Computed values

Q: What does r2SCAN give for sulfur on the nitrogen site (SN) in monoclinic ordered Ga<sub>0.125</sub>Al<sub>0.875</sub>N (Cm, No. 8) (ordered-alloy cell, site 4b, Al coordination number 4, mean interatomic distance to these Al atoms 1.89 Å)?
A: The Bader charge of the S atom (defect charge +1) is -1.74 e.

Task: estimate the r²SCAN+rVV10 result for sulfur on the arsenic site (SAs) in InAs (indium arsenide).
Answer: Bader charge of the S atom (defect charge +1) -0.98 e

Q: What does r2SCAN give for sulfur on the oxygen site (SO) in sinoite (disilicon dinitride oxide)?
A: The Bader charge of the S atom (defect charge 0) is -1.48 e and the Bader charge of the S atom (defect charge -2) is -1.44 e.

Task: estimate the r2SCAN result for S on O's site in α-TeO2 (P41212).
Answer: Bader charge of the S atom (defect charge +4) 1.31 e, Bader charge of the S atom (defect charge 0) -0.75 e and Bader charge of the S atom (defect charge -2) -0.78 e